Computed values

When tetragonal TiHf2Sb (space group P4/mmm) is calculated with TPSS, the formation energy from the elements is -0.33 eV atom⁻¹.
We ran DFT (r2SCAN) on hexagonal PbSn2Fe3 (space group P-6m2) and found that its formation energy from the elements is 0.16 eV atom⁻¹.
When tetragonal TiCdBaSe4 (space group P4/nbm) is calculated with DFT (PBEsol), the formation energy from the elements is -1.20 eV atom⁻¹.
We ran optB86b-vdW on orthorhombic BiAuNa2 (space group Cmcm) (remark: doubtful: it includes the strain energy of another functional's geometry) and found that its formation energy from the elements is -0.35 eV atom⁻¹.
When cubic InNiAu (space group F-43m) is calculated with DFT (LDA), the formation energy from the elements is 0.12 eV atom⁻¹.
We ran rSCAN on orthorhombic W2HfTiN4 (space group Pmm2) (remark: doubtful: it includes the strain energy of another functional's geometry) and found that its formation energy from the elements is -1.09 eV atom⁻¹.
We ran rev-vdW-DF2 on trigonal HgPb3Se2Te2 (space group P3m1) and found that its formation energy from the elements is -0.24 eV atom⁻¹.
We ran r2SCAN+D3(BJ) on monoclinic Sr2ZnAsBi (space group P21/m) (remark: doubtful: it includes the strain energy of another functional's geometry) and found that its formation energy from the elements is -0.99 eV atom⁻¹.
When orthorhombic Li2GeSSe2 (space group Imm2) is calculated with hybrid DFT (HSE06), the formation energy from the elements is -0.88 eV atom⁻¹.
When CaZn4Se5 (space group I-4m2) is calculated with DFT (LDA), the formation energy from the elements is -0.84 eV atom⁻¹.
When trigonal WHf3Ti2C3 (space group P3m1) is calculated with DFT (LDA), the formation energy from the elements is -0.56 eV atom⁻¹.
When CaF2 (fluorite, Fm-3m) is measured, the formation enthalpy is -1219.6 kJ/mol, or -4.2134 eV/atom (298.15 K). When orthorhombic CaF2 (space group Pnma) is calculated with MS-PBEl, the formation energy from the elements is -3.80 eV atom⁻¹.